First-principles data

## CrZn16Zr2 [R3m, #160]
DFT (r2SCAN) results
Zr 4d orbital occupancy per atom: 3.8
occupied Zr 4d band centre relative to EF: -1.86 eV
Cr 3d orbital occupancy per atom: 5.2
occupied Cr 3d band centre relative to EF: -2.03 eV
Zn 3d orbital occupancy per atom: 10
occupied Zn 3d band centre relative to EF: -7.89 eV

## Fr2S4U [I4/mmm, #139]
r²SCAN+rVV10 results
U 6d orbital occupancy per atom: 3.0
U 5f orbital occupancy per atom: 2.8
DOS-weighted average of E − E_VBM over occupied U 5f states: -1.32 eV
S 3p orbital occupancy per atom: 4.5
DOS-weighted average of E − E_VBM over occupied S 3p states: -1.68 eV

## CdF9Rb3Zn2 [P-3m1, #164]
DFT (r2SCAN) results
Rb 4p orbital occupancy per atom: 6.0
DOS-weighted average of E − E_VBM over occupied Rb 4p states: -7.85 eV
Cd 4d orbital occupancy per atom: 9.9
DOS-weighted average of E − E_VBM over occupied Cd 4d states: -5.62 eV
Zn 3d orbital occupancy per atom: 10
DOS-weighted average of E − E_VBM over occupied Zn 3d states: -3.17 eV

## chiolite-type Cr3F14Na5
r²SCAN+U results
Cr 3d orbital occupancy per atom: 3.9
DOS-weighted average of E − E_VBM over occupied Cr 3d states: -2.22 eV
F 2p orbital occupancy per atom: 5.7
DOS-weighted average of E − E_VBM over occupied F 2p states: -3.63 eV

## Hg3O2Tl4 [C2/m, #12]
r²SCAN+rVV10 results
Hg 5d orbital occupancy per atom: 9.9
occupied Hg 5d band centre relative to EF: -6.82 eV
Tl 6s orbital occupancy per atom: 1.6
occupied Tl 6s band centre relative to EF: -4.88 eV
Tl 6p orbital occupancy per atom: 1.3
occupied Tl 6p band centre relative to EF: -3.38 eV

## InTe4Y5 [I4/m, #87]
r²SCAN+rVV10 results
Y 4d orbital occupancy per atom: 2.1
occupied Y 4d band centre relative to EF: -3.06 eV
In 5s orbital occupancy per atom: 1.2
occupied In 5s band centre relative to EF: -5.73 eV
In 5p orbital occupancy per atom: 2.7
occupied In 5p band centre relative to EF: -1.43 eV

## Cl6HfHg3S2 [P2_1/c, #14]
r²SCAN+rVV10 results
Hg 5d orbital occupancy per atom: 9.9
DOS-weighted average of E − E_VBM over occupied Hg 5d states: -5.53 eV
Hf 5d orbital occupancy per atom: 2.4
S 3p orbital occupancy per atom: 4.7
DOS-weighted average of E − E_VBM over occupied S 3p states: -2.15 eV
Cl 3p orbital occupancy per atom: 5.5

## AlCHo3 [Pm-3m, #221]
DFT (r2SCAN) results
Ho 5d orbital occupancy per atom: 1.9
occupied Ho 5d band centre relative to EF: -1.78 eV
Al 3p orbital occupancy per atom: 2.6
occupied Al 3p band centre relative to EF: -1.04 eV
C 2p orbital occupancy per atom: 3.3
occupied C 2p band centre relative to EF: -1.90 eV

## Al2ZnZr [P4/mmm, #123]
DFT (r2SCAN) results
Zr 4d orbital occupancy per atom: 3.7
occupied Zr 4d band centre relative to EF: -2.32 eV
Zn 3d orbital occupancy per atom: 9.9
occupied Zn 3d band centre relative to EF: -7.65 eV
Al 3p orbital occupancy per atom: 2.4
occupied Al 3p band centre relative to EF: -3.54 eV

## Nb6Pt5Rh [Immm, #71]
DFT (r2SCAN) results
Nb 4d orbital occupancy per atom: 4.2
occupied Nb 4d band centre relative to EF: -2.54 eV
Rh 4d orbital occupancy per atom: 8.2
occupied Rh 4d band centre relative to EF: -3.03 eV
Pt 5d orbital occupancy per atom: 8.8
occupied Pt 5d band centre relative to EF: -4.20 eV

## Ge2Te3 [R-3m, #166]
r²SCAN+rVV10 results
Ge 4s orbital occupancy per atom: 1.7
occupied Ge 4s band centre relative to EF: -8.04 eV
Ge 4p orbital occupancy per atom: 2.4
Te 5s orbital occupancy per atom: 1.8
occupied Te 5s band centre relative to EF: -11.10 eV
Te 5p orbital occupancy per atom: 4.1

## InMgZr6 [Pm-3, #200]
DFT (r2SCAN) results
Zr 4d orbital occupancy per atom: 3.2
occupied Zr 4d band centre relative to EF: -1.27 eV
In 5s orbital occupancy per atom: 1.1
occupied In 5s band centre relative to EF: -6.27 eV
In 5p orbital occupancy per atom: 2.6
occupied In 5p band centre relative to EF: -2.27 eV